| compound | space group | system | functional | result |
|---|---|---|---|---|
| LaIrSn | P31m, trigonal | As at the Sn position, on 1 of 9 sublattice sites | PET-OMAD-S (machine-learned potential) | substitution energy 0.03 eV |
| NiAs-type AlAs | P63/mmc | - | optB88-vdW | density of states within about 0.4 eV of the Fermi level 0.221 states/eV per atom |
| CaMgLa2 | P4mm | - | DFT-r2SCAN | lattice constant a 3.758 Å; lattice constant c 9.994 Å; density 4.026 g/cm³; mean distance to the nearest neighbour 3.522 Å; shortest distance between two atoms 3.458 Å |
| YScCSe | R3m, rhombohedral | (112̄0) slab, d_slab = 3.6 Å | DFT (LDA) | calculated smallest direct gap 1.547 eV |